Calculated properties

- monoclinic hafnium oxide (space group P21/c, no. 14), tantalum at the hafnium position adjacent to scandium at the hafnium position, in its lowest form at each charge: HSE (remark: the supercell may bias an open shell's anisotropy; not checked against measurements) formation enthalpy change ΔH_f of the defect (q = -1, E_F = E_VBM) at -1.5% hydrostatic volumetric strain -12 meV, formation enthalpy change ΔH_f of the defect (q = -1, E_F = E_VBM) at +1.5% hydrostatic volumetric strain 30 meV, change in defect formation energy at -2% biaxial strain in the (001) plane for charge state -1, with the Fermi level at the VBM -7 meV, change in defect formation energy at +2% biaxial strain in the (001) plane for charge state -1, with the Fermi level at the VBM 6 meV, change in defect formation energy at -1% strain under uniaxial stress along [100], charge state -1, Fermi level at the VBM 36 meV, change in defect formation energy at +1% strain under uniaxial stress along [100], charge state -1, Fermi level at the VBM -36 meV